First-principles data

vdW-DF2 gives SiH₃Cl adsorbed on Ru(0001)-(2×2)-O with 0.25 ML O in hcp hollows (molecularly adsorbed at 0.99 per nm²) (remark: at best metastable, as a reacted form is lower in r2SCAN+rVV10) a minimum Cl-Ru distance between adsorbate Cl and surface Ru of 2.85 Å.